[r²SCAN] oxygen interstitial (O_i) in a-InGaZnO4 quenched at a rate of 270 K/ps, at a site where it rests at charge 0 as a peroxide ion, with O bonded to Zn at 2.00 Å, In at 2.07 Å, Ga at 2.30 Å, and O bonded to Ga at 1.95 Å, In at 2.31 Å, In at 2.56 Å (remark: a learned potential made the glass; not checked against measurements, and a related check on crystals missed; a single hole may be bound too weakly; one site in one model): charge-state transition level (0/-1) under the CBM = 0.80 eV, charge-state transition level (0/-1) referenced to the VBM = 0.68 eV